ZnMgGeO4 (Cmc21, no. 36)
functional: LDA
remark: doubtful: it includes the strain energy of another functional's geometry
mixing energy relative to Mg2GeO4 and Zn2GeO4 in the Cmc21 structure: 3.100 meV atom⁻¹